DFT results

Q: What does HSE06 on r2SCAN+rVV10 geometries give for non-polar orthorhombic (Pbcn) HfO2 with Sr on 3.12% of the cation sites and Mo on 3.12% of the cation sites (stress-free, one quasi-random Hf30SrMoO64 cell) (remark: not checked against measurements)?
A: The energy of the highest filled state with respect to the polar Pca2_1 phase's, with the anions as the alignment reference is -0.35 eV and the CBM position referenced to the CBM of the polar Pca21 phase, using anion alignment is 0.31 eV.

Q: What does LDA give for 4L GaSe (AbbA/CaaC/AbbA/BaaB) (bottom-up stacking notation, uppercase anions) (remark: not checked against measurements)?
A: The lattice constant (fixed at the monolayer value) is 3.706 Å, the potential step ΔV (upper minus lower vacuum) is -0.3 mV and the 2D electric polarization along the upward surface normal is -0.003 pC/m.

Task: estimate the HSE06 (relaxed in HSE06) result for O at an interstitial site in amorphous In-Ga-Zn oxide (In:Ga:Zn = 2:1:3 at. ratio) (at a site where it rests at charge 0 as a peroxide ion, with O bonded to Zn at 1.98 Å, Zn at 2.06 Å, Zn at 2.07 Å, and O bonded to Zn at 1.92 Å, In at 2.20 Å) (remark: a learned potential made the glass; not checked against measurements, and a related check on crystals missed; one site in one model).
Answer: effective correlation energy U_eff -0.74 eV

Task: estimate the DD-RSH-CAM result for an Ir<sub>Zn</sub> center in ordered Mg<sub>0.5</sub>Zn<sub>0.5</sub>Se in P-4m2, No. 115 (alloy with an ordered atomic arrangement).
Answer: full width at half maximum of the emission band at room temperature for electron capture at charge +1 0.41 eV

Task: estimate the r2SCAN result for the recoil ejection of O from the surface of O/Al(110) at a coverage of 1.1 atoms/nm² (outermost O atom with 3 O-Al bonds to the surface, recoil along the outward surface normal, 0.90 nm² cell, 0 K) (remark: this method missed its lab check on differences between elements' cohesive energies).
Answer: unrelaxed binding energy of O (cost of removal as a neutral atom, all atoms fixed) 7.09 eV

Q: What does HSE06 on r2SCAN geometries give for the O atom (of those within 4 Å) whose 1s level changes most at an O vacancy holding one H (charge +1) in non-crystalline InGaZnO<sub>4</sub> formed by cooling at 3 kelvin per picosecond (remark: such values missed their lab check; a learned potential made the glass; some sites include a lasting rearrangement of the glass)?
A: The ⟨abs(C_Q)⟩ of ¹⁷O over 3 sites bonded to 1 In, 1 Ga and 1 Zn is 4.23 MHz.

Task: estimate the r2SCAN+rVV10 result for adsorption structure of SF<sub>4</sub> on bare, non-hydroxylated m-ZrO<sub>2</sub>(-111) (coverage 0.75 per nm², reacted: split into SF3 (on O and Zr) and F (on Zr), 1 S-F bond opened) (remark: not checked against measurements; other products may be lower).
Answer: reaction energy for chemisorption from the gas, with reaction at the surface (negative = exothermic) -3.04 eV

Task: estimate the HSE06 on r2SCAN geometries result for an O atom (bonded to 1 Ga and 3 Zn; 2.90 Å from the defect) at an O vacancy holding one H (charge +1; as H on metal; the missing O was bonded to 1 Ga and 3 Zn; nearest metals Zn at 1.7 Å, Zn at 2.0 Å, Ga at 2.1 Å, Zn at 2.9 Å and Ga at 3.4 Å) in amorphous Ga-Zn oxide (Ga:Zn = 1:1) (remark: such values missed their lab check; a learned potential made the glass).
Answer: electric quadrupole coupling constant C_Q of the O-17 nucleus -3.28 MHz